## CuY in Cmcm
r²SCAN results
Y 4d electron count per atom (filled states): 2.2
DOS-weighted average of E − E$_F$ over occupied Y 4d states: -1.88 eV
Cu 3d electron count per atom (filled states): 9.7
DOS-weighted average of E − E$_F$ over occupied Cu 3d states: -3.41 eV

## Rb2BaSnO4 in I-4
r²SCAN results
Sn 5p electron count per atom (filled states): 1.0
Sn 5p-band center vs. VBM (occupied states): -2.13 eV
O 2p electron count per atom (filled states): 5.2
O 2p-band center vs. VBM (occupied states): -0.92 eV

## Ni3RhZn4 in Pmmm
r²SCAN results
Ni 3d electron count per atom (filled states): 9.1
DOS-weighted average of E − E$_F$ over occupied Ni 3d states: -1.68 eV
Rh 4d electron count per atom (filled states): 8.8
DOS-weighted average of E − E$_F$ over occupied Rh 4d states: -2.47 eV
Zn 3d electron count per atom (filled states): 10
DOS-weighted average of E − E$_F$ over occupied Zn 3d states: -7.28 eV

## Ta$_2$AgTe$_4$ in Pm
r2SCAN+rVV10 results
Te 5p electron count per atom (filled states): 4.3
DOS-weighted average of E − E$_F$ over occupied Te 5p states: -3.13 eV

## Mg5In4Ga2 in Pbam
r²SCAN results
In 5s electron count per atom (filled states): 1.3
DOS-weighted average of E − E$_F$ over occupied In 5s states: -5.52 eV
In 5p electron count per atom (filled states): 2.6
DOS-weighted average of E − E$_F$ over occupied In 5p states: -3.12 eV
Ga 4s electron count per atom (filled states): 1.4
DOS-weighted average of E − E$_F$ over occupied Ga 4s states: -6.41 eV

## TaNb2Rh in P42/mmc
r²SCAN results
Ta 5d electron count per atom (filled states): 3.9
DOS-weighted average of E − E$_F$ over occupied Ta 5d states: -2.34 eV
Nb 4d electron count per atom (filled states): 4.2
DOS-weighted average of E − E$_F$ over occupied Nb 4d states: -2.34 eV
Rh 4d electron count per atom (filled states): 8.1
DOS-weighted average of E − E$_F$ over occupied Rh 4d states: -3.31 eV

## Cu$_4$Sm$_3$Ge$_4$ in Immm
r²SCAN results
Sm 5d electron count per atom (filled states): 2.3
DOS-weighted average of E − E$_F$ over occupied Sm 5d states: -2.58 eV
Cu 3d electron count per atom (filled states): 9.7
DOS-weighted average of E − E$_F$ over occupied Cu 3d states: -3.12 eV
Ge 4s electron count per atom (filled states): 1.4
DOS-weighted average of E − E$_F$ over occupied Ge 4s states: -8.75 eV

## Zn$_6$ScCa$_5$ in Cmmm
r²SCAN results
Sc 3d electron count per atom (filled states): 2.3
DOS-weighted average of E − E$_F$ over occupied Sc 3d states: -1.28 eV
Zn 3d electron count per atom (filled states): 10
DOS-weighted average of E − E$_F$ over occupied Zn 3d states: -7.18 eV

## CrRhIr2 in Ama2
r²SCAN results
Cr 3d electron count per atom (filled states): 5.0
DOS-weighted average of E − E$_F$ over occupied Cr 3d states: -2.54 eV
Rh 4d electron count per atom (filled states): 8.2
DOS-weighted average of E − E$_F$ over occupied Rh 4d states: -3.37 eV
Ir 5d electron count per atom (filled states): 7.8
DOS-weighted average of E − E$_F$ over occupied Ir 5d states: -3.84 eV

## Ga$_{11}$ZnHf$_4$ in P4mm
r²SCAN results
Ga 4p electron count per atom (filled states): 2.1
DOS-weighted average of E − E$_F$ over occupied Ga 4p states: -4.07 eV

## SnRhLiO$_4$ in Imma
r²SCAN results
Rh 4d electron count per atom (filled states): 7.3
Rh 4d-band center vs. VBM (occupied states): -2.00 eV
Sn 5s electron count per atom (filled states): 0.7
Sn 5s-band center vs. VBM (occupied states): -7.23 eV
Sn 5p electron count per atom (filled states): 0.9
Sn 5p-band center vs. VBM (occupied states): -5.42 eV

## Zn$_6$Sc$_2$Ge$_3$ in P$\bar{6}$2m
r²SCAN results
Sc 3d electron count per atom (filled states): 2.0
DOS-weighted average of E − E$_F$ over occupied Sc 3d states: -2.19 eV
Zn 3d electron count per atom (filled states): 10
DOS-weighted average of E − E$_F$ over occupied Zn 3d states: -8.20 eV
Ge 4s electron count per atom (filled states): 1.6
DOS-weighted average of E − E$_F$ over occupied Ge 4s states: -9.52 eV